We ran GGA-PBEsol on CuHf8Rh2Ru (I4/mmm) and found that its calculated VBM–CBM gap is 0.00 eV.

We ran GGA-PBEsol on Hf4ZnGa (I422) and found that its calculated VBM–CBM gap is 0.00 eV.